Simulation summary

quartz (SiO2) (P3_221) by LDA (remark: doubtful: it includes the strain energy of another functional's geometry) => relative total energy (P41212 phase taken as zero) -7.29 meV/atom